Calculations on monoclinic W3Se4STe (Cm, monoclinic) with MS0 (remark: doubtful: it includes the strain energy of another functional's geometry) yield an enthalpy of mixing ΔH_mix from the Cm end members W3Se5Te and W3S5Te of 1.555 meV per atom.